Computed values

Within SevenNet-0 (machine-learned potential), Pd4PtNi5 (space group C2/m) is found to have an arithmetic mean of the Voigt and Reuss shear moduli of 46.15 GPa, a modulus of elasticity (Hill average) of 128.4 GPa, an isotropic Poisson ratio (VRH) of 0.392, a polycrystalline P-wave velocity of 4.764 km s⁻¹, a vt (polycrystal) of 2.011 km s⁻¹ and a Debye temperature from elastic wave velocities of 285.7 K.

Cu9Hg2Ge (space group P4/mmm, tetragonal) (in the Cu9Zn2Ge lattice) was studied in MACE-MPA-0 (machine-learned potential), where its arithmetic mean of the Voigt and Reuss shear moduli equals 52.53 GPa, its modulus of elasticity (Hill average) equals 144.1 GPa, its single-crystal elastic constant C11 equals 219.4 GPa, its single-crystal elastic constant C12 equals 167.8 GPa, its single-crystal elastic constant C13 equals 171.1 GPa and its single-crystal elastic constant C33 equals 226.9 GPa.

Pb6SiSe8 (space group F-43m) was studied in MACE-MPA-0 (machine-learned potential), where its arithmetic mean of the Voigt and Reuss shear moduli equals 6.76 GPa, its modulus of elasticity (Hill average) equals 17.04 GPa, its single-crystal elastic constant C11 equals 18.45 GPa, its single-crystal elastic constant C12 equals 8.56 GPa, its single-crystal elastic constant C44 equals 8.33 GPa and its isotropic Poisson ratio (VRH) equals 0.261.

Ti5Cr3 (space group P4/mmm) was studied in PET-OMat-S (machine-learned potential), where its arithmetic mean of the Voigt and Reuss shear moduli equals 21.68 GPa, its modulus of elasticity (Hill average) equals 61.10 GPa, its single-crystal elastic constant C11 equals 178.2 GPa, its single-crystal elastic constant C12 equals 86.43 GPa, its single-crystal elastic constant C13 equals 84.73 GPa and its single-crystal elastic constant C33 equals 145.2 GPa.